First-principles data

Task: estimate the DFT-HSE06 result for Al adsorbed on free-standing monolayer 1T-SnS2 (remark: the same atoms are lower as another defect; such sites, shapes and spins missed their lab check).
Answer: net spin polarization N_↑ − N_↓ in the +2 charge state 1 μ_B, shortest Al–S interatomic distance at charge +2 2.21 Å, Bader (QTAIM) charge of the Al atom, q = +2 2.23 e, net spin polarization N_↑ − N_↓ in the +1 charge state 0.0 μ_B, shortest Al–S interatomic distance at charge +1 2.26 Å and Bader (QTAIM) charge of the Al atom, q = +1 2.24 e

Q: What does DFT-HSE06 give for an O interstitial defect near the HfO2–GaN(0001) interface (4.4 Å from interface 2 into the amorphous HfO2, N-polar (000-1) GaN/HfO2, 3 Hf + 1 O neighbours in charge state 0, 4 Hf in charge state -2) (remark: one site in one model)?
A: The net spin polarization N↑ − N↓ in charge state 0 is 0.00 μ_B, the shortest interatomic distance from the O atom to a bonded neighbor, O, charge state 0 is 1.428 Å and the partial charge of the oxygen atom from intrinsic atomic orbitals, charge state 0 is -0.44 e.

Q: What does DFT-HSE06 give for the H-decorated V_N near the interface between Si3N4 and the polar GaN surfaces (3.9 Å inside GaN from interface 1, Si3N4/GaN on the (0001) Ga face) (remark: one site in one model)?
A: The net spin polarization N↑ − N↓ in charge state 0 is 0.00 μ_B, the minimum bond length at the H atom (H–Ga bond), charge state 0 is 1.563 Å and the partial charge of the hydrogen atom from intrinsic atomic orbitals, charge state 0 is -0.17 e.

Task: estimate the DFT-HSE06 result for Ga substituting for Al near the a-Al2O3/a-In3GaZn2O8 interface (1.2 Å deep in the a-Al2O3 layer measured from interface 2, bonded to 4 O) (remark: one site in one model).
Answer: net spin polarization N↑ − N↓ in charge state 0 0.00 μ_B, minimum bond length at the Ga atom (Ga–O bond), charge state 0 1.813 Å and partial charge of the gallium atom from intrinsic atomic orbitals, charge state 0 1.13 e

Task: estimate the DFT-HSE06 result for intralayer interstitial Pt in free-standing monolayer MoTe2 (2H phase) (remark: the spin is unsure; may be a broken-symmetry spin state; such sites, shapes and spins missed their lab check).
Answer: net spin polarization N_↑ − N_↓ in the -2 charge state 2 μ_B

Task: estimate the DFT-HSE06 result for Cr on W's site in free-standing monolayer WSSe (Janus 2H) (remark: such sites, shapes and spins missed their lab check).
Answer: net spin polarization N_↑ − N_↓ in the -2 charge state 2 μ_B, shortest Cr–S interatomic distance at charge -2 2.33 Å and Bader (QTAIM) charge of the Cr atom, q = -2 1.23 e

Task: estimate the DFT-HSE06 result for a Si monovacancy near the interface between HfSiO4 and Si(001) (at a depth of 1.8 Å in the Si from interface 1, between its upper (001) surface and HfSiO4, site bound to 4 Si) (remark: one site in one model; the defect moves or rebonds away from this site).
Answer: net spin polarization N↑ − N↓ in charge state +2 0.00 μ_B and shortest Si-Si distance across the vacancy in charge state +2 3.14 Å

Q: What does DFT-HSE06 give for interstitial oxygen near the interface between amorphous Al2O3 and the underlying amorphous SiO2 (in Al2O3 (amorphous), d = 2.6 Å from interface 1, bonded neighbours 1 Al + 1 Si and 1 Al + 1 Si in charge states +1 and -2, respectively) (remark: one site in one model; the defect moves or rebonds away from this site; its depth differs with its charge)?
A: The net spin polarization N↑ − N↓ in charge state -2 is 0.00 μ_B, the minimum bond length at the O atom (O–Si bond), charge state -2 is 1.588 Å and the partial charge of the oxygen atom from intrinsic atomic orbitals, charge state -2 is -0.93 e.

Task: estimate the DFT-HSE06 result for an Al vacancy near the pseudomorphic Al0.25Ga0.75N/GaN(0001) interface (GaN (000-1) N-face against Al0.25Ga0.75N, interface 2, 6.1 Å into Al0.25Ga0.75N, site bonded to 4 N) (remark: one site in one model; the defect moves or rebonds away from this site).
Answer: net spin polarization N↑ − N↓ in charge state +2 1 μ_B, shortest N-N distance across the vacancy in charge state +2 1.41 Å and largest Hirshfeld atomic magnetic moment, on N, in charge state +2 0.43 μ_B

Task: estimate the DFT-HSE06 result for N-vacancy defect near the interface between Al2SiO5 and GaN(0001) (1.5 Å into the GaN from interface 1 (Ga-face (0001) GaN against Al2SiO5), site bonded to 4 Ga) (remark: one site in one model; the defect moves or rebonds away from this site).
Answer: net spin polarization N↑ − N↓ in charge state +3 0.00 μ_B and shortest Ga-Ga distance across the vacancy in charge state +3 3.19 Å

Q: What does DFT-HSE06 give for interstitial oxygen near the 4H-SiC(11-20)/SiO2 interface (host a-SiO2, depth from interface 2: 1.0 Å, bonded neighbors: 2 Si at q = +2, 2 Si at q = -2) (remark: one site in one model; its rebonding leaves an atom further out short of a bond)?
A: The net spin polarization N↑ − N↓ in charge state -1 is 1 μ_B, the minimum bond length at the O atom (O–Si bond), charge state -1 is 1.615 Å, the partial charge of the oxygen atom from intrinsic atomic orbitals, charge state -1 is -0.92 e and the largest Hirshfeld atomic magnetic moment, on C, in charge state -1 is 0.57 μ_B.

Task: estimate the DFT-HSE06 result for an N vacancy near the interface of Si3N4 on the polar faces of Al0.25Ga0.75N (1.5 Å into the amorphous Si3N4 from interface 1, the metal face, (0001), of Al0.25Ga0.75N against Si3N4, at a site bonded to 1 Ga + 2 Si) (remark: one site in one model; the defect moves or rebonds away from this site).
Answer: net spin polarization N↑ − N↓ in charge state -1 0.00 μ_B and shortest Si-Si distance across the vacancy in charge state -1 2.44 Å

Task: estimate the DFT-HSE06 result for an As vacancy near the interface of pseudomorphic In0.5Al0.5As on In0.5Ga0.5As(001) (8.1 Å into the In0.5Al0.5As from interface 2, at a site bonded to 2 Al + 2 In) (remark: one site in one model).
Answer: net spin polarization N↑ − N↓ in charge state -2 1 μ_B, closest Al···In approach across the vacancy at charge state -2 2.73 Å and largest Hirshfeld atomic magnetic moment, on Al, in charge state -2 0.19 μ_B

Q: What does DFT-HSE06 give for interstitial oxygen near the interfaces of SiO2 with the two polar faces of GaN (0.8 Å into the amorphous SiO2 from interface 1, the Ga face, (0001), of GaN against SiO2, bonded to 2 Ga + 1 Si at charge +1, bonded to 1 Ga + 1 Si at charge -2) (remark: one site in one model; the defect moves or rebonds away from this site)?
A: The net spin polarization N↑ − N↓ in charge state -2 is 0.00 μ_B, the minimum bond length at the O atom (O–Si bond), charge state -2 is 1.619 Å and the partial charge of the oxygen atom from intrinsic atomic orbitals, charge state -2 is -0.87 e.

Task: estimate the rev-vdW-DF2 on r2SCAN+rVV10 geometries result for one O2 molecule on free-standing monolayer h-BN with a ten-atom hole (two fused rings) whose 8 rim atoms each carry one H (the relaxed defect's two sides differ, and one is called the upper, at the transition state for passing through) (remark: the molecule can also react with the sheet).
Answer: net spin magnetisation 2 μ_B

Task: estimate the DFT-HSE06 result for defect complex of an oxygen vacancy and an added hydrogen atom near the a-ZrO2/a-Al2O3 heterointerface (0.1 Å into the a-Al2O3 from interface 1) (remark: one site in one model; the passivant doesn't stay bonded at the defect).
Answer: net spin polarization N↑ − N↓ in charge state +3 0.00 μ_B, minimum bond length at the H atom (H–O bond), charge state +3 0.966 Å and partial charge of the hydrogen atom from intrinsic atomic orbitals, charge state +3 0.38 e